DFT results

We ran r2SCAN meta-GGA on Sr2AgO2F2 [I4/mmm] and found that its Ag 4d electron count per atom (filled states) is 9.4, its occupied Ag 4d band center relative to the Fermi level is -4.32 eV, its O 2p electron count per atom (filled states) is 5.2, its occupied O 2p band center relative to the Fermi level is -2.82 eV, its F 2p electron count per atom (filled states) is 5.8 and its occupied F 2p band center relative to the Fermi level is -4.92 eV. We ran r2SCAN meta-GGA on ScMgGa4 [#71] and found that its Sc 3d electron count per atom (filled states) is 2.0, its occupied Sc 3d band center relative to the Fermi level is -1.84 eV, its Ga 4s electron count per atom (filled states) is 1.1, its occupied Ga 4s band center relative to the Fermi level is -7.07 eV, its Ga 4p electron count per atom (filled states) is 2.4 and its occupied Ga 4p band center relative to the Fermi level is -3.77 eV. We ran r²SCAN+rVV10 on Ta3TeCl7 [#164] and found that its Ta 5d electron count per atom (filled states) is 3.7, its centre of gravity of the occupied Ta 5d states with respect to the top of the valence band is -2.87 eV, its Te 5s electron count per atom (filled states) is 1.8, its centre of gravity of the occupied Te 5s states with respect to the top of the valence band is -10.77 eV, its Te 5p electron count per atom (filled states) is 4.1 and its centre of gravity of the occupied Te 5p states with respect to the top of the valence band is -2.29 eV. We ran r2SCAN meta-GGA on Zr3RuRh2 [#123] and found that its Zr 4d electron count per atom (filled states) is 2.9, its occupied Zr 4d band center relative to the Fermi level is -3.10 eV, its Ru 4d electron count per atom (filled states) is 7.4, its occupied Ru 4d band center relative to the Fermi level is -2.95 eV, its Rh 4d electron count per atom (filled states) is 8.3 and its occupied Rh 4d band center relative to the Fermi level is -3.29 eV. We ran r²SCAN+rVV10 on C18H13ClN2O [#2] and found that its C 2p electron count per atom (filled states) is 2.8, its centre of gravity of the occupied C 2p states with respect to the top of the valence band is -4.90 eV, its H 1s electron count per atom (filled states) is 0.7, its centre of gravity of the occupied H 1s states with respect to the top of the valence band is -5.67 eV, its O 2p electron count per atom (filled states) is 4.6 and its centre of gravity of the occupied O 2p states with respect to the top of the valence band is -3.23 eV. When Mg5In2Sn2 [C2/m] is calculated with r2SCAN meta-GGA, the In 5s electron count per atom (filled states) is 1.5, the occupied In 5s band center relative to the Fermi level is -5.37 eV, the In 5p electron count per atom (filled states) is 2.7, the occupied In 5p band center relative to the Fermi level is -3.04 eV, the Sn 5s electron count per atom (filled states) is 1.7 and the occupied Sn 5s band center relative to the Fermi level is -7.46 eV. When CuNpF6 [#2] is calculated with r²SCAN+U, the Cu 3d electron count per atom (filled states) is 9.1, the centre of gravity of the occupied Cu 3d states with respect to the top of the valence band is -2.18 eV, the Np 6d electron count per atom (filled states) is 1.1, the centre of gravity of the occupied Np 6d states with respect to the top of the valence band is -4.93 eV, the Np 5f electron count per atom (filled states) is 3.6 and the centre of gravity of the occupied Np 5f states with respect to the top of the valence band is -1.22 eV. We ran r2SCAN meta-GGA on Nb2P [#62] and found that its Nb 4d electron count per atom (filled states) is 4.4, its occupied Nb 4d band center relative to the Fermi level is -2.95 eV, its P 3p electron count per atom (filled states) is 3.5 and its occupied P 3p band center relative to the Fermi level is -5.17 eV.